| Compound | Space group | Case | Functional | Remark | Result |
|---|---|---|---|---|---|
| cesium chromium selenide CsCrSe₂ | R3̄m | Cl_{Se}, on 1 of 14 sublattice sites | r2SCAN meta-GGA | - | net spin moment of the cell 22 μB; largest spin moment on one atom 3.369 μB |
| alpha-PbO | P4/nmm | Ag_{Pb}, with 12.5% silver | PBEsol+SOC | - | net spin moment of the cell 0.993 μB; largest spin moment on one atom 0.368 μB; largest orbital moment on one atom, in size 0.107 μB |
| cesium silver copper oxide Cs₂AgCuO₄ | Amm2 | Va_{Cu}⁰, supercell of 32 atoms | DFT (PBEsol) | doubtful | net spin moment of the cell 0.066 μB; largest spin moment on one atom 0.430 μB |
| AgFeS₂O₈ | C2/m | Oᵢ⁰, supercell of 36 atoms | r2SCAN meta-GGA | not the ground state | net spin moment of the cell 15 μB; largest spin moment on one atom 4.056 μB |
| scandium indium gallium nitride Sc₃In₃Ga₂N₈ | P2/m | Va_{In}⁰ (site 2 of 2), supercell of 32 atoms | r²SCAN+D3(BJ)-ATM | doubtful: the moment doesn't fit the electron count, so bands are partly filled on this k-mesh | net spin moment of the cell 2.449 μB; largest spin moment on one atom 0.305 μB |
| wurtzite MgSe | - | Rh_{Mg}, on 1 of 24 sublattice sites | r2SCAN meta-GGA | - | net spin moment of the cell 3 μB; largest spin moment on one atom 1.857 μB |
| Na3NbS2Se2 | Fmm2 | Bi substituting for Se, 1 in 8 | mBEEF | - | net spin moment of the cell 0.998 μB; largest spin moment on one atom 0.345 μB |
| scheelite-type BaWO₄ | I4₁/a | Cd_{W}, on 1 of 8 sublattice sites | r2SCAN meta-GGA | - | net spin moment of the cell 4 μB; largest spin moment on one atom 0.860 μB |
| Cd₄STe₃ | Pmn2₁ | Sb_{Cd} (site 3 of 3), on 1 of 16 sublattice sites | r2SCAN meta-GGA | - | net spin moment of the cell 1 μB; largest spin moment on one atom 0.369 μB |
| strontium scandium rhodium oxide Sr₃ScRhO₆ | R3̄c | La_{Sr}, on 1 of 12 sublattice sites | HLE16 | - | net spin moment of the cell 0.999 μB; largest spin moment on one atom 0.319 μB |
| Mn3PtS8 | R-3m | neutral S vacancy (next to 2 Mn and 1 Pt), 24-atom cell | rVV10 | doubtful: the moment doesn't fit the electron count, so bands are partly filled on this k-mesh | net spin moment of the cell 17.77 μB; largest spin moment on one atom 2.976 μB |
| intermetallic Fe₉PtPdNi | Amm2 | Nᵢ⁰, supercell of 24 atoms | HSE06 hybrid DFT | - | net spin moment of the cell 57.47 μB; largest spin moment on one atom 3.226 μB |